Calculations on a neutral Te vacancy (V_{Te}) (next to 2 Hf and 1 Ta) in Hf₂TaSe₃Te₃ (Cm, no. 8) (27-atom cell, chemical potentials of the pure elements) with rVV10 yield a defect formation energy of 2.4 eV.

With MACE-MPA-0 (machine-learned potential), we obtain for a neutral H interstitial in UBiTe (P4/nmm) (24-atom cell, from the pure elements) a defect formation energy of 0.2 eV.

Calculations on a neutral O vacancy (V_{O}) (next to 2 Si) in HfGeSi₂O₈ (Immm, no. 71) (36-atom cell, chemical potentials of the pure elements) with TM (remark: doubtful: it includes the strain energy of another functional's geometry) yield a defect formation energy of 6.2 eV.

With r2SCAN, we obtain for a neutral Zn interstitial (Znᵢ) in Y₃Zn (P4/mmm, no. 123) (Y-rich case, periodic cell with 32 atoms) a defect formation energy of 1.0 eV.

Calculations on a neutral Se vacancy (V_{Se}) (site 3 of 6) in RaGa₂SiSe₆ (P1, no. 1) (30-atom cell, chemical potentials of the pure elements) with r²SCAN+SOC (remark: doubtful: it includes the strain energy of another functional's geometry) yield a defect formation energy of 2.1 eV.

Calculations on neutral antisite Sc on the Ge sublattice (Sc_{Ge}) in Sc₂GeTe (R3̄m, no. 166) (28-atom cell, chemical potentials of the pure elements) with MACE-MPA-0 (machine-learned potential) yield a defect formation energy of 3.6 eV.

With MACE-MPA-0 (machine-learned potential), we obtain for a neutral Cu-on-Sb antisite in AgCuSbS4 (Imma) (28-atom cell, from the pure elements) a defect formation energy of 1.2 eV.

With PET-MAD-S 1.6 (machine-learned potential), we obtain for a neutral P-on-Rh antisite in LaRhPF (P4/nmm) (32-atom cell, from the pure elements) a defect formation energy of 2.9 eV.

With WC, we obtain for a neutral K vacancy (V_{K}) (12-fold site) in KIO₃ (R3, no. 146) (40-atom cell, chemical potentials of the pure elements) (remark: doubtful: it includes the strain energy of another functional's geometry) a defect formation energy of 5.1 eV.

With OFR2, we obtain for neutral antisite Pd on the Se sublattice (Pd_{Se}) in Pd₂Se₃ (R3̄c, no. 167) (Se-rich case, periodic cell with 30 atoms) (remark: doubtful: it includes the strain energy of another functional's geometry) a defect formation energy of 2.1 eV.

Calculations on a neutral O interstitial (Oᵢ) in GeSiO₄ (P4̄2₁m, no. 113) (24-atom cell, chemical potentials of the pure elements) with LDA (remark: doubtful: it includes the strain energy of another functional's geometry) yield a defect formation energy of 3.7 eV.

Calculations on a neutral Pb vacancy (V_{Pb}) (site 1 of 2) in MgPb₃S₄ (R3̄m, no. 166) (32-atom cell, chemical potentials of the pure elements) with r2SCAN yield a defect formation energy of 2.5 eV.

With HSE06, we obtain for a neutral Zn vacancy (V_{Zn}) (site 1 of 3) in La₂Zn₄InGa₃ (P4̄m2, no. 115) (30-atom cell, chemical potentials of the pure elements) (remark: doubtful: it includes the strain energy of another functional's geometry) a defect formation energy of 1.6 eV.

Calculations on neutral antisite Na on the Hg sublattice (Na_{Hg}) in NaHgSe (C2/m, no. 12) (24-atom cell, chemical potentials of the pure elements) with r²SCAN+D3(BJ) (remark: doubtful: it includes the strain energy of another functional's geometry) yield a defect formation energy of -0.2 eV.

Calculations on a neutral P vacancy (site 1 of 2) in In7P2Sb5 (P1) (28-atom cell, from the pure elements) with vdW-DF3-opt1 (remark: doubtful: it includes the strain energy of another functional's geometry) yield a defect formation energy of 2.0 eV.

With HSE06, we obtain for a neutral O interstitial defect (Oᵢ) in Sc₁₀Ga₃Bi₃ (P6̄2m, no. 189) (32-atom cell, chemical potentials of the pure elements) (remark: doubtful: it includes the strain energy of another functional's geometry) a defect formation energy of -5.5 eV.

Calculations on a neutral C vacancy (V_{C}) (site 1 of 3) in CrTi₃C₃N (Cm, no. 8) (32-atom cell, chemical potentials of the pure elements) with MACE-MPA-0 (machine-learned potential) (remark: doubtful) yield a defect formation energy of 0.8 eV.

Calculations on a neutral Se vacancy (V_{Se}) (site 1 of 4) in Pt₂SSe₂Te (Pm, no. 6) (24-atom cell, chemical potentials of the pure elements) with rVV10 yield a defect formation energy of 1.9 eV.

Calculations on neutral antisite Se on the Cl sublattice (Se_{Cl}) in SbSeCl (P2₁/m, no. 11) (24-atom cell, chemical potentials of the pure elements) with rVV10 yield a defect formation energy of 1.6 eV.

Calculations on a neutral La vacancy (V_{La}) in La₂PtPdP₂ (P6̄m2, no. 187) (24-atom cell, chemical potentials of the pure elements) with HSE06 (remark: doubtful: it includes the strain energy of another functional's geometry) yield a defect formation energy of 5.2 eV.

Calculations on a neutral Pt vacancy (V_{Pt}) in PtPdAgB (R3m, no. 160) (28-atom cell, chemical potentials of the pure elements) with PET-MAD-S 1.6 (machine-learned potential) yield a defect formation energy of 1.5 eV.

Calculations on neutral antisite Se on the Mo sublattice (Se_{Mo}) (next to 6 S) in WMo₃S₄Se₄ (P6̄m2, no. 187) (36-atom cell, chemical potentials of the pure elements) with r²SCAN+D3(BJ) yield a defect formation energy of 6.0 eV.

Calculations on a neutral Ge vacancy (V_{Ge}) (site 3 of 6) in Ge₆STe₅ (Pm, no. 6) (24-atom cell, chemical potentials of the pure elements) with PBEsol (remark: doubtful) yield a defect formation energy of 0.9 eV.

With PBEsol, we obtain for a neutral Ti-on-Au antisite in TiFe4Au (F-43m) (24-atom cell, from the pure elements) (remark: doubtful) a defect formation energy of -1.2 eV.

Calculations on a neutral Ir vacancy (4-fold site) in Mo2Ir3B5 (Imm2) (50-atom cell, from the pure elements) with r2SCAN yield a defect formation energy of 3.4 eV.

With optPBE-vdW, we obtain for neutral antisite Ag on the Sc sublattice (Ag_{Sc}) (14-fold site) in Sc₄Ag₂ZnAl (R3̄m, no. 166) (32-atom cell, chemical potentials of the pure elements) (remark: doubtful: it includes the strain energy of another functional's geometry) a defect formation energy of 0.6 eV.

With HSE06, we obtain for a neutral Na vacancy (V_{Na}) (site 2 of 2) in Na₂ZnGeO₄ (Pc, no. 7) (32-atom cell, chemical potentials of the pure elements) (remark: doubtful: it includes the strain energy of another functional's geometry) a defect formation energy of 5.3 eV.

Calculations on a neutral P vacancy (V_{P}) (site 2 of 3) in Ga₆NP₅ (C222, no. 21) (24-atom cell, chemical potentials of the pure elements) with MACE-MPA-0+D3(BJ) (machine-learned potential) yield a defect formation energy of 2.5 eV.

Calculations on neutral antisite Ge on the Co sublattice (Ge_{Co}) (5-fold site) in Y₂Co₃AlGe₄ (P4̄m2, no. 115) (30-atom cell, chemical potentials of the pure elements) with MACE-MPA-0 (machine-learned potential) yield a defect formation energy of 0.9 eV.

Calculations on a neutral Sr vacancy (V_{Sr}) (next to 7 Cu and 6 Sr) in Sr₄Cu₃Ga (Pmm2, no. 25) (32-atom cell, chemical potentials of the pure elements) with HSE06 (remark: doubtful: it includes the strain energy of another functional's geometry) yield a defect formation energy of 1.4 eV.

With PET-OMat-S (machine-learned potential), we obtain for a neutral Ge vacancy (V_{Ge}) (site 1 of 3) in Pd₂Ni₁₂Ge₇ (P6̄, no. 174) (42-atom cell, chemical potentials of the pure elements) a defect formation energy of 2.5 eV.

Calculations on a neutral P vacancy (V_{P}) in Cs₃Ag₃P₂ (R3̄m, no. 166) (32-atom cell, chemical potentials of the pure elements) with SevenNet-0 (machine-learned potential) yield a defect formation energy of 1.5 eV.